Calculated properties

wolframite-type InVO₄, ruthenium-for-indium substitution, on 1 of 8 sublattice sites | PBEsol+DMFT | largest local d moment surviving at long times in the paramagnet 0.888 μ_B | largest instantaneous d-shell magnetic moment 1.505 μ_B
Co₃NiAs₃S₅ (space group R3) | PBEsol+DMFT | largest local d moment surviving at long times in the paramagnet 0.327 μ_B | largest instantaneous d-shell magnetic moment 1.383 μ_B
CoPt2 (space group Cmcm), (001) surface, 5.7 Å film | PBEsol+DMFT | largest local d moment surviving at long times in the paramagnet 1.708 μ_B | largest instantaneous d-shell magnetic moment 1.953 μ_B
Fe-Co compound Fe₃Co₄, film with its surfaces parallel to the (001) planes, ≈10-Å-thick layer, film plane {100} in the underlying cubic frame | PBEsol+DMFT | largest local d moment surviving at long times in the paramagnet 2.266 μ_B | largest instantaneous d-shell magnetic moment 2.586 μ_B
lithium manganese zirconium selenide Li₂MnZrSe₄ (space group P2/m), neutral vacancy on the zirconium sublattice, 32-atom host supercell | PBEsol+DMFT (remark: not the ground state) | largest local d moment surviving at long times in the paramagnet 4.038 μ_B | largest instantaneous d-shell magnetic moment 4.148 μ_B
RuCo2Ni3Al6 (space group I4mm), neutral Co vacancy (14-fold site), 24-atom cell | PBEsol+DMFT | largest local d moment surviving at long times in the paramagnet 0.371 μ_B | largest instantaneous d-shell magnetic moment 1.381 μ_B
Co-Pt compound Co₄Pt₅ (space group I4/mmm), gallium-for-platinum substitution (next to 8 Co and 4 Pt), on 1 of 15 sublattice sites | PBEsol+DMFT | largest local d moment surviving at long times in the paramagnet 1.323 μ_B | largest instantaneous d-shell magnetic moment 1.823 μ_B
titanium cobalt phosphide TiCo₂P₂ (space group P3̄m1), iron-for-cobalt substitution, x_Fe = 16.7% | PBEsol+DMFT | largest local d moment surviving at long times in the paramagnet 0.297 μ_B | largest instantaneous d-shell magnetic moment 1.700 μ_B
MnGeO₃ (space group Cmcm), neutral germanium on the manganese site, 30-atom host supercell | PBEsol+DMFT (remark: not the ground state) | largest local d moment surviving at long times in the paramagnet 4.855 μ_B | largest instantaneous d-shell magnetic moment 4.870 μ_B
Ti-Ni compound TiNi₇ (space group Fm3̄m), vanadium-for-titanium substitution, on 1 of 4 sublattice sites | PBEsol+DMFT | largest local d moment surviving at long times in the paramagnet 0.288 μ_B | largest instantaneous d-shell magnetic moment 1.927 μ_B
Ni-Cu compound Ni₃Cu₄ (space group R3m) | PBEsol+DMFT | largest local d moment surviving at long times in the paramagnet 0.299 μ_B | largest instantaneous d-shell magnetic moment 1.025 μ_B
copper mercury cobalt sulfide CuHgCo₂S₄ (space group P2/m) | PBEsol+DMFT | largest local d moment surviving at long times in the paramagnet 0.257 μ_B | largest instantaneous d-shell magnetic moment 1.336 μ_B | QP mass enhancement 1.338
Ta-Mn-Ir compound TaMnIr₂ (space group P4/mmm), platinum-for-iridium substitution, on 1 of 16 sublattice sites | PBEsol+DMFT | largest local d moment surviving at long times in the paramagnet 3.032 μ_B | largest instantaneous d-shell magnetic moment 3.325 μ_B
Rh-Co-Al compound Rh₅CoAl₄ (space group P4/mmm) | PBEsol+DMFT | largest local d moment surviving at long times in the paramagnet 1.911 μ_B | largest instantaneous d-shell magnetic moment 2.041 μ_B
PdFeOTe (space group P4/nmm), (100) surface, 7.7 Å film | PBEsol+DMFT | largest local d moment surviving at long times in the paramagnet 3.360 μ_B | largest instantaneous d-shell magnetic moment 3.457 μ_B
infinite-layer SrCuO₂ (space group P4/mmm), aluminum-for-copper substitution, x_Al = 12.5% | PBEsol+DMFT | largest local d moment surviving at long times in the paramagnet 0.566 μ_B | largest instantaneous d-shell magnetic moment 0.921 μ_B
rock salt InN (space group Fm3̄m), vanadium-for-indium substitution, on 1 of 16 sublattice sites | PBEsol+DMFT | largest local d moment surviving at long times in the paramagnet 2.016 μ_B | largest instantaneous d-shell magnetic moment 2.264 μ_B
CrSbSe₃ (space group Pnma), tin-for-antimony substitution, on 1 of 8 sublattice sites | PBEsol+DMFT | largest local d moment surviving at long times in the paramagnet 3.246 μ_B | largest instantaneous d-shell magnetic moment 3.452 μ_B
Ca2Ga2O5 (space group Ima2), Co substituting for Ga (4-fold site), 12.5% Co | PBEsol+DMFT | largest local d moment surviving at long times in the paramagnet 3.686 μ_B | largest instantaneous d-shell magnetic moment 3.723 μ_B
lanthanum rhodium palladium silicide LaRhPdSi₂ (space group I4̄m2) | PBEsol+DMFT | largest local d moment surviving at long times in the paramagnet 0.109 μ_B | largest instantaneous d-shell magnetic moment 1.189 μ_B | QP mass enhancement 1.067
TlMnSbI₆ (space group P312), (112̄0) surface plane, 7.5 Å thick layer | PBEsol+DMFT | largest local d moment surviving at long times in the paramagnet 4.863 μ_B | largest instantaneous d-shell magnetic moment 4.877 μ_B
manganese chromium fluoride MnCrF₅ (space group C2/c) | PBEsol+DMFT | largest local d moment surviving at long times in the paramagnet 4.911 μ_B | largest instantaneous d-shell magnetic moment 4.919 μ_B
MnIr5 (space group P2/m) | PBEsol+DMFT | largest local d moment surviving at long times in the paramagnet 2.333 μ_B | largest instantaneous d-shell magnetic moment 2.916 μ_B
Bi₄Fe₈SO₁₇ (space group Pm) | PBEsol+DMFT (remark: not the ground state) | largest local d moment surviving at long times in the paramagnet 4.726 μ_B | largest instantaneous d-shell magnetic moment 4.751 μ_B
Mg₂CuAs₂O₈ (space group P1̄), (001) surface plane, 6.2 Å thick layer | PBEsol+DMFT | largest local d moment surviving at long times in the paramagnet 0.862 μ_B | largest instantaneous d-shell magnetic moment 0.940 μ_B
HfTi2NbN4 (space group P4mm), Cr substituting for Ti (site 1 of 2), 1 in 8 | PBEsol+DMFT | largest local d moment surviving at long times in the paramagnet 1.636 μ_B | largest instantaneous d-shell magnetic moment 2.328 μ_B
hafnium manganese antimonide Hf₅MnSb₂ (space group C2/c), neutral manganese on the antimony site, 32-atom host supercell | PBEsol+DMFT | largest local d moment surviving at long times in the paramagnet 0.669 μ_B | largest instantaneous d-shell magnetic moment 2.139 μ_B
beryllium lanthanum chromium sulfide BeLa₃CrS₇ (space group P6₃) | PBEsol+DMFT (remark: not the ground state) | largest local d moment surviving at long times in the paramagnet 3.069 μ_B | largest instantaneous d-shell magnetic moment 3.294 μ_B
Fe2Hf3Si4 (space group C2/m) | PBEsol+DMFT | largest local d moment surviving at long times in the paramagnet 0.239 μ_B | largest instantaneous d-shell magnetic moment 1.673 μ_B | QP mass enhancement 1.226
A15 Nb3Ge (space group Pm-3n), Li substituting for Ge, 25% Li | PBEsol+DMFT | largest local d moment surviving at long times in the paramagnet 0.139 μ_B | largest instantaneous d-shell magnetic moment 1.739 μ_B
zirconium vanadium gold nitride Zr₂VAuN (space group P4/mmm) | PBEsol+DMFT | largest local d moment surviving at long times in the paramagnet 0.740 μ_B | largest instantaneous d-shell magnetic moment 1.961 μ_B
thallium manganese aluminum fluoride TlMnAlF₆ (space group P312), oxygen-for-fluorine substitution, on 1 of 18 sublattice sites | PBEsol+DMFT | largest local d moment surviving at long times in the paramagnet 4.918 μ_B | largest instantaneous d-shell magnetic moment 4.926 μ_B